Simulation summary

Crystal & Case & Theory & Remark & Result \\
\hline
a-SiO$_{2}$ surface covered with fluorine at 4.1 atoms/nm² & reaction Ru(PhEt)(Et-chd) → Ru(PhEt)* + Et-chd (Ru(PhEt)(Et-chd) = (1-ethyl-1,4-cyclohexadiene)(ethylbenzene)ruthenium), 10 Pa gas pressure, 1.45 nm² cell & transition-state theory on HSE06-D3(BJ)//r²SCAN+rVV10 & r2SCAN+rVV10 missed its lab check on sticking probabilities; a higher saddle may lie on the way; a lower path may exist; a structure isn't fully relaxed; an unconfirmed saddle; an upper limit; crowded by its periodic images; one patch of a glass that a learned potential made; the slab has a lower form & k$_{B}$ T² d ln k/dT for the reaction from the adsorbed state at 250 °C 1.99 eV; log10 of the rate constant from the adsorbed state in s⁻¹ at 250 °C -5.3 \\
disordered RuO$_{2}$ adlayer on Ru(0001) with surface OH coverage of 3.8 per nm² (model of native RuOx on Ru) & reaction [C4H11O3P]* + Ru(tmm)(CO)3 → [C4H11O3P]Ru(tmm)(CO)2* + CO (Ru(tmm)(CO)3 = tricarbonyl(trimethylenemethane)ruthenium) at a full inhibitor layer of butylphosphonic acid (bound by BuPO3H2 + OH* → PC4H10O3* + H2O; 3.8 per nm²), less one molecule per cell,, 10 Pa gas pressure, 1.57 nm² cell & transition-state theory on r²SCAN+rVV10 & not checked against measurements; an unconfirmed saddle; one patch of a glass that a learned potential made; the reference layer relaxed to a lower form; with estimated vibrations & k$_{B}$ T² d ln k/dT for the reaction from the adsorbed state at 250 °C 1.71 eV; log10 of the prefactor of the reaction from the adsorbed state in s⁻¹ at 250 °C 12.4; log10 of the rate constant from the adsorbed state in s⁻¹ at 250 °C -4.1; log10 of the reverse rate constant in s⁻¹ at 250 °C 9.5 \\
clean Ru(0001) & reaction Ru(EtCp)2 → C14H17Ru* + H* (by C-H scission; Ru(EtCp)2 = bis(ethylcyclopentadienyl)ruthenium) at a full inhibitor layer of butylsilane (bound by SiH3(nBu) → SiC4H10* + H2; 6.3 per nm²), less one molecule per cell,, 10 Pa gas pressure, 1.57 nm² cell & transition-state theory on rev-vdW-DF2//r²SCAN+rVV10 & not checked against measurements; from a constrained structure, not a true saddle; the reference layer relaxed to a lower form; with estimated vibrations & k$_{B}$ T² d ln k/dT for the reaction from the adsorbed state at 250 °C 4.69 eV; log10 of the rate constant from the adsorbed state in s⁻¹ at 250 °C -32.4; log10 of the reaction probability per impingement at T = 250 °C -46.0 \\
clean W(110) & reaction Mo(cht)(CO)3 → C10H7MoO3* + H* (by C-H scission; Mo(cht)(CO)3 = tricarbonyl(cycloheptatriene)molybdenum) at a full inhibitor layer of 3-hexyne (bound by hexyne → C6H9* + ½ H2; 3.4 per nm²), 10 Pa gas pressure, 1.48 nm² cell & transition-state theory on optB88-vdW//r²SCAN+rVV10 & not checked against measurements; from a constrained structure, not a true saddle; the top may be a constrained point on the way into the layer; with estimated vibrations & k$_{B}$ T² d ln k/dT for the reaction from the adsorbed state at 250 °C 2.90 eV; log10 of the rate constant from the adsorbed state in s⁻¹ at 250 °C -18.6; log10 of the reverse rate constant in s⁻¹ at 250 °C 8.6; log10 of the reaction probability per impingement at T = 250 °C -30.5 \\
clean Cu(111) & reaction HfCp2Me2 → Hf(C5H5)2Me* + Me* (HfCp2Me2 = bis(cyclopentadienyl)dimethylhafnium) at a full inhibitor layer of pyridine (bound by pyridine → C5H4N* + ½ H2; 4.7 per nm²), less one molecule per cell,, 10 Pa gas pressure, 1.48 nm² cell & transition-state theory on optB88-vdW//r²SCAN+rVV10 & not checked against measurements; from a constrained structure, not a true saddle; its electronic state is in doubt; with estimated vibrations & k$_{B}$ T² d ln k/dT for the reaction from the adsorbed state at 250 °C 1.78 eV; log10 of the rate constant from the adsorbed state in s⁻¹ at 250 °C -5.1; log10 of the reverse rate constant in s⁻¹ at 250 °C 5.6; lg(r$_{f}$ / s⁻¹) per site, reverse reaction excluded, T = 250 °C -11.3 \\
hydroxylated monoclinic HfO$_{2}$($\bar{1}$11) surface with 2.3 terminal and 2.3 bridging OH groups per nm² & reaction O-H* + Ru(EtCp)2 → O-Ru(EtCp)* + EtCpH (Ru(EtCp)2 = bis(ethylcyclopentadienyl)ruthenium) at a full inhibitor layer of aniline (bound by aniline + OH* → C6H6N* + H2O; 4.6 per nm²), less one molecule per cell,, 10 Pa gas pressure, 1.31 nm² cell & transition-state theory on r²SCAN+rVV10 & not checked against measurements; from a constrained structure, not a true saddle; with estimated vibrations & k$_{B}$ T² d ln k/dT for the reaction from the adsorbed state at 250 °C 6.29 eV; log10 of the prefactor of the reaction from the adsorbed state in s⁻¹ at 250 °C 13.2; log10 of the rate constant from the adsorbed state in s⁻¹ at 250 °C -47.5; log10 of the reaction probability per impingement at T = 250 °C -58.9 \\
H-terminated Si$_{0.5}$Ge$_{0.5}$(100)-(2×1) (one H per dimer atom) & reaction Ru(dmbd)(CO)3 → Ru(dmbd)(CO)2* + CO (Ru(dmbd)(CO)3 = tricarbonyl(2,3-dimethylbutadiene)ruthenium), 10 Pa gas pressure, 1.22 nm² cell & transition-state theory on rev-vdW-DF2//r²SCAN+rVV10 & this method missed its lab check on sticking probabilities; one random arrangement of the alloy; with estimated vibrations & k$_{B}$ T² d ln k/dT for the reaction from the adsorbed state at 250 °C 1.53 eV; log10 of the rate constant from the adsorbed state in s⁻¹ at 250 °C -1.0; log10 of the reverse rate constant in s⁻¹ at 250 °C 5.6; log10 of the reaction probability per impingement at T = 250 °C -15.0 \\
bare TiN(100) & reaction [C4H4N]* + Mo(CO)6 → [C4H4N]Mo(CO)5* + CO at a full inhibitor layer of pyrrole (bound by pyrrole → C4H4N* + ½ H2; 3.9 per nm²), 1.78 nm² cell, gas at 10 Pa & transition-state theory on r²SCAN+rVV10 & not checked against measurements; an unconfirmed saddle; with estimated vibrations & k$_{B}$ T² d ln k/dT for the reaction from the adsorbed state at 250 °C 1.32 eV; log10 of the prefactor of the reaction from the adsorbed state in s⁻¹ at 250 °C 13.1; log10 of the rate constant from the adsorbed state in s⁻¹ at 250 °C 0.4; log10 of the reaction probability per impingement at T = 250 °C -12.0 \\
amorphous Al$_{2}$O$_{3}$ film surface with an areal OH density of 7.2/nm² & reaction MoCl5 → MoCl5* (between the inhibitors) at a full inhibitor layer of bis(dimethylamino)dimethylsilane (bound by SiMe2(NMe2)2 + H* → SiC4H12N* + C2H7N; 1.8 per nm²), 10 Pa gas pressure, 1.11 nm² cell & transition-state theory on rev-vdW-DF2//r²SCAN+rVV10 & not checked against measurements; from a constrained structure, not a true saddle; one patch of a glass that a learned potential made; the slab has a lower form; the top may be a constrained point on the way into the layer; with estimated vibrations & k$_{B}$ T² d ln k/dT for the reaction from the adsorbed state at 400 °C 0.32 eV; log10 of the reverse rate constant in s⁻¹ at 400 °C 4.6; lg(r$_{f}$ / s⁻¹) per site, reverse reaction excluded, T = 400 °C 0.8 \\
clean C54-TiSi$_{2}$(001) surface & reaction Hf(NMe2)4 → C8H23HfN4* + H* (by C-H scission; Hf(NMe2)4 = tetrakis(dimethylamido)hafnium) at a full inhibitor layer of butanal (bound by butanal → C4H7O* + H*; 3.8 per nm²), less one molecule per cell,, 10 Pa gas pressure, 1.57 nm² cell & transition-state theory on optB88-vdW//r²SCAN+rVV10 & not checked against measurements; the inhibitors move aside, over an unknown barrier; the slab has a lower form; with estimated vibrations & k$_{B}$ T² d ln k/dT for the reaction from the adsorbed state at 250 °C 1.19 eV; log10 of the rate constant from the adsorbed state in s⁻¹ at 250 °C -3.4; log10 of the reaction probability per impingement at T = 250 °C -10.1 \\
amorphous Ta$_{2}$O$_{5}$ film surface with an areal OH density of 4.7/nm² & reaction O-H* + Mo(MeCp)(CO)2(NO) → O-Mo(CO)2(NO)* + MeCpH (Mo(MeCp)(CO)2(NO) = dicarbonyl(methylcyclopentadienyl)(nitrosyl)molybdenum), 10 Pa gas pressure, 1.27 nm² cell & transition-state theory on r²SCAN+rVV10 & this method missed its lab check on sticking probabilities; an upper limit; one patch of a glass that a learned potential made; the slab has a lower form & k$_{B}$ T² d ln k/dT for the reaction from the adsorbed state at 250 °C 1.14 eV; log10 of the prefactor of the reaction from the adsorbed state in s⁻¹ at 250 °C 13.2; log10 of the rate constant from the adsorbed state in s⁻¹ at 250 °C 2.2; log10 of the reaction probability per impingement at T = 250 °C -5.2 \\
β-Si3N4(0001) with 6.0 OH and 6.0 NH per nm² & reaction O-H* + MoCl5 → O-MoCl4* + HCl at a full inhibitor layer of bis(dimethylamino)dimethylsilane (bound by SiMe2(NMe2)2 + H* → SiC4H12N* + C2H7N; 2.0 per nm²), 1.50 nm² cell, gas at 10 Pa & transition-state theory on r²SCAN+rVV10 & not checked against measurements; the slab has a lower form; with estimated vibrations & k$_{B}$ T² d ln k/dT for the reaction from the adsorbed state at 400 °C 2.18 eV; log10 of the prefactor of the reaction from the adsorbed state in s⁻¹ at 400 °C 12.2; log10 of the rate constant from the adsorbed state in s⁻¹ at 400 °C -4.1; log10 of the reaction probability per impingement at T = 400 °C -16.9 \\
NiSi(010) without adsorbates, in the Pnma convention that takes b as the shortest axis & reaction Hf(NEtMe)4 → HfC9H24N3* + C3H8N* (Hf(NEtMe)4 = tetrakis(ethylmethylamido)hafnium), 10 Pa gas pressure, 2.26 nm² cell & transition-state theory on r²SCAN+rVV10 & this method missed its lab check on sticking probabilities; the slab has a lower form & k$_{B}$ T² d ln k/dT for the reaction from the adsorbed state at 250 °C 0.28 eV; log10 of the prefactor of the reaction from the adsorbed state in s⁻¹ at 250 °C 13.2; log10 of the rate constant from the adsorbed state in s⁻¹ at 250 °C 10.5; log10 of the reverse rate constant in s⁻¹ at 250 °C 5.2; log10 of the reaction probability per impingement at T = 250 °C 0.0 \\
wurtzite CoO(0001) with 5.7 bridging OH per nm² (a model of cobalt's native oxide) & reaction O-H* + Ru(tmm)(CO)3 → O-Ru(CO)3(tmm·H)* (Ru(tmm)(CO)3 = tricarbonyl(trimethylenemethane)ruthenium) at a full inhibitor layer of butylphosphonic acid (bound by BuPO3H2 → PC4H10O3* + H*; 2.8 per nm²), 1.40 nm² cell, gas at 10 Pa & transition-state theory on optB88-vdW//r²SCAN+rVV10 & not checked against measurements; a higher saddle may lie on the way; a surface atom is drawn up, over an unknown barrier; an unconfirmed saddle; other bonds change too; the true top may be higher; this method nearly closes the oxide's gap; with estimated vibrations & k$_{B}$ T² d ln k/dT for the reaction from the adsorbed state at 250 °C 0.68 eV; log10 of the rate constant from the adsorbed state in s⁻¹ at 250 °C 6.4; lg(r$_{f}$ / s⁻¹) per site, reverse reaction excluded, T = 250 °C 0.2 \\
amorphous MoO$_{3}$, OH coverage 4.1 nm⁻² (native MoOx model) & reaction C4H9S* + H2 → BuSH + H* at a full inhibitor layer of butanethiol (bound by BuSH + OH* → C4H9S* + H2O; 4.1 per nm²), 10 Pa gas pressure, 1.46 nm² cell & transition-state theory on HSE06-D3(BJ)//r²SCAN+rVV10 & r2SCAN+rVV10 missed its lab check on layers' densities and losses; a lower path may exist; one patch of a glass that a learned potential made & k$_{B}$ T² d ln k/dT for the reaction from the adsorbed state at 250 °C 1.41 eV; log10 of the rate constant from the adsorbed state in s⁻¹ at 250 °C -3.1; log10 of the reverse rate constant in s⁻¹ at 250 °C 10.6; log10 of the reaction probability per impingement at T = 250 °C -16.1 \\
amorphous WO$_{3}$, OH coverage 4.1 nm⁻² (native WOx model) & reaction MoCl5 → MoCl4* + Cl* at a full inhibitor layer of acetic acid (bound by AcOH + OH* → C2H3O2* + H2O; 3.4 per nm²), 10 Pa gas pressure, 1.46 nm² cell & transition-state theory on HSE06-D3(BJ)//r²SCAN+rVV10 & not checked against measurements; one patch of a glass that a learned potential made; with estimated vibrations & k$_{B}$ T² d ln k/dT for the reaction from the adsorbed state at 400 °C 0.66 eV; log10 of the rate constant from the adsorbed state in s⁻¹ at 400 °C 8.3; log10 of the reverse rate constant in s⁻¹ at 400 °C 5.6; lg(r$_{f}$ / s⁻¹) per site, reverse reaction excluded, T = 400 °C 3.0 \\
clean Pt(111) & reaction Ru(cymene)(chd) → Ru(chd)* + cymene* (Ru(cymene)(chd) = (1,3-cyclohexadiene)(p-cymene)ruthenium), 10 Pa gas pressure, 1.07 nm² cell & transition-state theory on r²SCAN+rVV10 & this method missed its lab check on sticking probabilities; crowded by its periodic images; from a constrained structure, not a true saddle; its electronic state is in doubt; the adsorbed molecule has a nearly broken bond; with estimated vibrations & k$_{B}$ T² d ln k/dT for the reaction from the adsorbed state at 250 °C 0.56 eV; log10 of the prefactor of the reaction from the adsorbed state in s⁻¹ at 250 °C 12.6; log10 of the rate constant from the adsorbed state in s⁻¹ at 250 °C 7.2; lg(r$_{f}$ / s⁻¹) per site, reverse reaction excluded, T = 250 °C 4.1 \\
distorted bare cubic TaN(100) surface & reaction HfCl4 → HfCl4* (between the inhibitors) at a full inhibitor layer of 3-hexyne (bound by hexyne → C6H9* + ½ H2; 3.2 per nm²), less one molecule per cell,, 10 Pa gas pressure, 1.54 nm² cell & transition-state theory on optB88-vdW//r²SCAN+rVV10 & not checked against measurements; from a constrained structure, not a true saddle; its electronic state is in doubt; the ideal slab's distortion is peculiar to this cell; the top may be a constrained point on the way into the layer; with estimated vibrations & k$_{B}$ T² d ln k/dT for the reaction from the adsorbed state at 250 °C 0.79 eV; log10 of the rate constant from the adsorbed state in s⁻¹ at 250 °C 5.9; log10 of the reverse rate constant in s⁻¹ at 250 °C -12.0; log10 of the reaction probability per impingement at T = 250 °C -2.2 \\
Cu2O(100) with 5.6 bridging OH per nm² (a model of copper's native oxide), carrying the product of O-H* + Ru(EtCp)(dmpd) → O-Ru(EtCp)* + Hdmpd & reaction Ru(EtCp)* + H2 → RuH(EtCp)* + H* (with that H on an atom that held the fragment), 10 Pa gas pressure, 1.43 nm² cell & transition-state theory on HSE06-D3(BJ)//r²SCAN+rVV10 & not checked against measurements; its electronic state is in doubt; the precursor's own reaction is doubtful & k$_{B}$ T² d ln k/dT for the reaction from the adsorbed state at 250 °C 0.83 eV; log10 of the rate constant from the adsorbed state in s⁻¹ at 250 °C 2.9; lg(r$_{f}$ / s⁻¹) per site, reverse reaction excluded, T = 250 °C -4.7 \\
clean Mo(110) & reaction ZnEt2 → C4H9Zn* + H* (by C-H scission; ZnEt2 = diethylzinc) at a full inhibitor layer of butanethiol (bound by BuSH → C4H9S* + ½ H2; 5.9 per nm²), 10 Pa gas pressure, 1.54 nm² cell & transition-state theory on rev-vdW-DF2//r²SCAN+rVV10 & not checked against measurements; from a constrained structure, not a true saddle; the inhibitors move aside, over an unknown barrier; the top may be a constrained point on the way into the layer; with estimated vibrations & k$_{B}$ T² d ln k/dT for the reaction from the adsorbed state at 250 °C 2.24 eV; log10 of the rate constant from the adsorbed state in s⁻¹ at 250 °C -8.9; log10 of the reaction probability per impingement at T = 250 °C -23.6 \\